Calculated properties

thermal, non-plasma ALD of copper films on Cu(111) from Cu(hfac)(cod) and HCHO in sequence, doses: 10 Pa for 2 s then 100 Pa for 10 s, with 5 s purges, cod: 1,5-cyclooctadiene, hfac: hexafluoroacetylacetonate by a mean-field microkinetic model on rev-vdW-DF2 (worse than guessing on published processes) (remark: this model missed its lab check; the precursor already loosens a ligand as it lands; the model has no sink for the precursor's carbon, so any that stays limits growth; self-limited growth, with solid C favoured) → net GPC (Cu, 200 °C) 0.56 atoms/nm²